First-principles data

[PBEsol] AuCuAl4 (space group Cmme), (110) surface, 11.0 Å film: work function Φ = 4.48 eV
[PBE] InTi3, slab model of the (0001) surface, approximately 7 Å thick, with Sn on the outermost In sites: work function Φ = 4.21 eV
[PBEsol] chromium silicon telluride (CrSiTe3), neutral Cr monovacancy (V_Cr) in a sheet, 30-atom simulation cell: work function Φ = 5.11 eV
[LDA] rutile molybdenum dioxide (100), 4.7-Å-thick slab (remark: doubtful): work function Φ = 4.69 eV [experimental value: MoO2 (P21/c): work function 5.9 eV (photoemission spectroscopy)]